Task: estimate the TPSSh result for CsRb2TcO4 (I-42m) (remark: doubtful: it includes the strain energy of another functional's geometry).
Answer: mixing energy relative to Cs$_{3}$TcO$_{4}$ and Rb$_{3}$TcO$_{4}$ in the I$\bar{4}$2m structure -6.444 meV per atom

Task: estimate the SG4 result for Cs2RbTcO4 (I-42m) (remark: doubtful: the cell and its end members may not have kept one structure).
Answer: mixing energy relative to Cs$_{3}$TcO$_{4}$ and Rb$_{3}$TcO$_{4}$ in the I$\bar{4}$2m structure 10.85 meV per atom